Calculated properties

LDA gives ZnPtPd2 (P4/mmm) a DOS within ~0.2 eV of E_F of 0.922 states/eV per atom.